[r²SCAN+rVV10] triclinic HfZrO4(101) [baddeleyite (-101)] on ScF3(110): W_sep = 1.82 J m-2, shortest nearest-neighbour distance across the interface = 1.94 Å, interfacial dipole shift = -1.77 eV
[r²SCAN+rVV10] Zr9S2(110) on KTaO3(110) (remark: this method failed a lab check: work of separation): W_sep = 2.21 J m-2
[r²SCAN+rVV10] Mg2SiO4(100) on SiSe2(100): W_sep = 0.26 J m-2, shortest nearest-neighbour distance across the interface = 2.81 Å, interfacial dipole shift = 0.08 eV
[r²SCAN+rVV10] KHoS2(10-14) on PbSe(110): W_sep = 0.48 J m-2, shortest nearest-neighbour distance across the interface = 2.96 Å, interfacial dipole shift = -0.55 eV
[r²SCAN+rVV10] GaP(110) on ZrCoBi(110): W_sep = 1.63 J m-2, shortest nearest-neighbour distance across the interface = 2.24 Å, interfacial dipole shift = 0.98 eV
[r²SCAN+rVV10] BaTiF6(10-10) on hexagonal CdSe(11-20): W_sep = 0.31 J m-2, shortest nearest-neighbour distance across the interface = 2.43 Å, interfacial dipole shift = -0.33 eV
[r²SCAN+rVV10] cubic La2O3(110) on MgBr2(0001): W_sep = 0.24 J m-2, shortest nearest-neighbour distance across the interface = 3.26 Å, interfacial dipole shift = 0.08 eV
[r²SCAN+rVV10] film of W(110) on ζ-Fe2N-structured W2C(101): W_sep = 5.03 J m-2, W_adh (upper limit 2 × metal surface energy) = 5.03 J m-2, angle of contact = 73 degrees, interfacial spacing d = 1.52 Å
[r²SCAN+rVV10] NdPt2(100) on Ba3P4(110) (remark: this method failed a lab check: work of separation): W_sep = 1.60 J m-2
[r²SCAN+rVV10] La2SiO5(10-1) on LaN(100): W_sep = 0.75 J m-2, shortest nearest-neighbour distance across the interface = 2.40 Å, interfacial dipole shift = 0.59 eV
[r²SCAN+rVV10] P-4m2 AlGaAs2(100) [zincblende (110)] on Fd-3m Si(110), fit 2: W_sep = 2.59 J m-2, smallest atom-to-atom distance between the two slabs = 2.38 Å, potential step due to the interface dipole = -0.45 eV
[r²SCAN+rVV10] CuAl2(101) on ScGe2(001): W_sep = 1.99 J m-2, shortest nearest-neighbour distance across the interface = 2.31 Å, V_CPD = 0.40 eV
[r²SCAN+rVV10] tetragonal YSi2(001) on Zn2SnO4(001) [spinel (100)] (remark: this method failed a lab check: work of separation): W_sep = 1.77 J m-2
[r²SCAN+rVV10] CdAs2O6(10-11) on HfS2(0001): W_sep = 0.31 J m-2, shortest nearest-neighbour distance across the interface = 2.89 Å, interfacial dipole shift = 0.32 eV
[r²SCAN+rVV10] HfS2(0001) on Si3Ge(112) [diamond structure (110)]: W_sep = 0.38 J m-2, shortest nearest-neighbour distance across the interface = 2.20 Å, interfacial dipole shift = 0.81 eV
[r²SCAN+rVV10] Pnma Mg2SiO4(101) on Pnma CaH2(001): W_sep = 1.96 J m-2, shortest nearest-neighbour distance across the interface = 1.85 Å, interfacial dipole shift = -0.58 eV
[r²SCAN+rVV10] I41/amd TaBO4(100) on I-42d ZnGeAs2(101): W_sep = 0.75 J m-2, shortest nearest-neighbour distance across the interface = 2.02 Å, interfacial dipole shift = -0.43 eV
[r²SCAN+rVV10] CoGa3(001) on CuAlTe2(001) (remark: this method failed a lab check: work of separation): W_sep = 2.09 J m-2
[r²SCAN+rVV10] Cu3Al(021) on WS2(0001) (remark: this method failed a lab check: work of separation): W_sep = 0.51 J m-2
[r²SCAN+rVV10] Fd-3m ZnGa2O4(110) on F-43m AlSb(110): W_sep = 1.51 J m-2, shortest nearest-neighbour distance across the interface = 1.79 Å, interfacial dipole shift = 0.02 eV
[r²SCAN+rVV10] NiB(010) on PmPo(100): W_sep = 1.75 J m-2, shortest nearest-neighbour distance across the interface = 2.75 Å, V_CPD = 1.94 eV
[r²SCAN+rVV10] Ru2Si(001) on cubic PbTiO3(100) (remark: this method failed a lab check: work of separation): W_sep = 1.53 J m-2
[r²SCAN+rVV10] Nb3B4(001) on Pd(110): W_sep = 4.93 J m-2, shortest nearest-neighbour distance across the interface = 2.21 Å, V_CPD = -0.96 eV
[r²SCAN+rVV10] hexagonal GaN(11-20) on CaP(10-10): W_sep = 1.61 J m-2, shortest nearest-neighbour distance across the interface = 2.32 Å, interfacial dipole shift = 1.64 eV